First-principles data

[r²SCAN+rVV10] p(2×2) asymmetric-dimer reconstruction of clean Ge(100), N atom (bonded to 2 C and Hf; one of 2 alike) of intact adsorbed Hf(NMe2)4, coverage 0.78 × 10¹⁴ cm⁻²: min. N-C bond distance = 1.45 Å, maximum bond distance r_max(N–C) = 1.46 Å, N-Hf bond distance = 2.03 Å, z − z(top heavy atom of the adsorbate-free surface) = 3.3 Å